Computed values

According to LDA, the (110) surface of CrRh (space group P4/mmm) (5.5 Å film) has a net spin moment of 1.37 Bohr magnetons per atom.
At the PBEsol level, a Zn dopant on a Ga site (ZnGa) (next to 1 In, 2 S and 1 Se) in a sheet of In3Ga3SSe5 (1 in 9) shows a M_tot per cell of 1 Bohr magnetons and a max. atomic spin moment m_s of 0.123 Bohr magnetons.
According to r2SCAN+D3(BJ)-ATM, Zr8ZnCd3O2 (space group P1) (remark: doubtful: it includes the strain energy of another functional's geometry) has an enthalpy of mixing ΔH_mix from the C2/m end members Zr4Zn2O and Zr4Cd2O of 15.12 meV per atom.
According to HSE06, a neutral C vacancy defect (VC) (site 2 of 5) in Nb2Si3C5 (space group P3m1) (40-atom cell, from the pure elements) (remark: doubtful: it includes the strain energy of another functional's geometry) has a formation energy E_f of 1.95 eV.
At the WC+SOC level, Ru2B3 (space group P63/mmc) shows a density of states N(E) averaged over approximately E_F ± 0.4 eV of 0.211 states/eV per atom.
At the PBEsol level, a Co dopant on a Mn site (Co_Mn) in VMnAl2 (space group P4/mmm) (1 in 8) shows a cell length a of 2.713 Å, a unit cell dimension c of 7.180 Å, an average distance from the dopant site to its 12 nearest neighbors of 2.588 Å and a change in cell volume per atom of -1.292 %.
At the HSE06 level, a neutral Si vacancy defect (VSi) in MgScAu2Si2 (space group P-6m2) (24-atom cell) shows a density of states N(E) averaged over approximately E_F ± 0.4 eV of 0.290 states/eV per atom.
According to WC, a neutral Se vacancy defect (VSe) (site 4 of 4) in a sheet of ordered Hf0.75Ti0.25Se2 (36-atom cell) has a work function φ of 4.97 eV.
According to GAM, the RuNi2Cu(11-20) surface (space group R3m) (6.4 Å film) has a density of states N(E) averaged over approximately E_F ± 0.2 eV of 1.414 states/eV per atom, a DOS spin polarization near E_F of -42.23 % and a max. atomic spin moment m_s of 1.117 Bohr magnetons.
At the r2SCAN+rVV10 level, a neutral Ga-on-As antisite (site 5 of 7) in Ga7AlAs7Sb (space group R3m) (48-atom cell, from the pure elements) (remark: doubtful: it includes the strain energy of another functional's geometry) shows a formation energy E_f of 2.22 eV.
According to MGGAC, a neutral Mg antisite on the As site (MgAs) in MgPd2As (space group Pnma) (32-atom cell) has a density of states N(E) averaged over approximately E_F ± 0.4 eV of 0.333 states/eV per atom.
At the GAM level, TiRhCoSn (space group F-43m) (remark: not the ground state) shows a density of states N(E) averaged over approximately E_F ± 0.2 eV of 0.420 states/eV per atom, an average electron speed at the Fermi level of 1.591 10⁵ m/s, a DOS spin polarization near E_F of -11.51 % and a max. atomic spin moment m_s of 1.522 Bohr magnetons.
At the r2SCAN level, a neutral Cu vacancy (next to 3 Ag, 2 Au and 3 Sn) in Au4AgCu2Sn5 (space group P3m1) (36-atom cell, from the pure elements) shows a formation energy E_f of 0.31 eV.
At the HSE06 level, a neutral Mo vacancy (next to 3 Co, 10 Mo and 1 Ti) in TiMo6Co (space group C2/m) (24-atom cell) shows a density of states N(E) averaged over approximately E_F ± 0.4 eV of 0.578 states/eV per atom, a DOS spin polarization near E_F of 8.93 %, a M_tot per cell of 5.917 Bohr magnetons and a max. atomic spin moment m_s of 2.072 Bohr magnetons.
At the r2SCAN level, the ordered GaAs0.8Sb0.2(100) surface (space group I-4) (4.5 Å film) shows an average distance from each atom to its closest neighbor of 2.554 Å, a geometric slab thickness excluding atomic radii of 3.859 Å and a shortest interatomic distance of 2.442 Å.
According to PBEsol, Hf substituting for Ti in TiCuAl2 (space group Cm) (1 in 9) has a density of states N(E) averaged over approximately E_F ± 0.4 eV of 0.625 states/eV per atom.
According to BEEF-vdW, Mo substituting for V in A15 V3Sn (space group Pm-3n) (8.33% Mo) has a density of states N(E) averaged over approximately E_F ± 0.4 eV of 1.313 states/eV per atom.
At the HSEsol level, a (100)-oriented film of NiAu2In (about 8 Å thick ({110} on the underlying tetragonal axes), with Sn for the outermost In) shows a calculated band gap of 0.00 eV.
According to HSEsol, the MgCd2SSe2(010) surface (space group Immm) (11.0 Å film) has an ionization energy of 5.75 eV.
At the r2SCAN level, the Y4SeS2(11-20) surface (space group R-3m) (7.7 Å film) shows a calculated band gap of 0.00 eV.
At the HSE06 level, the Ni5Cu(110) surface (space group P4/mmm) (3.5 Å film) (remark: doubtful: the cells may be in different spin or electronic states, so their differences needn't come from the stated change) shows a net spin moment of 0.76 Bohr magnetons per atom.
At the r2SCAN level, the MgAg3ZnGa(100) surface (space group P21/m) (7.4 Å film) shows a work function φ of 4.15 eV.
According to rev-vdW-DF2, CaPd12Sn3 (space group P4/mmm) has a density of states N(E) averaged over approximately E_F ± 0.4 eV of 0.561 states/eV per atom.
According to HSE06, the (10-11) surface plane of indium(III) telluride (In2Te3) (space group R-3c) (9.2 Å film) (remark: doubtful: this k-mesh is coarse for a metal) has an ionization energy of 5.80 eV.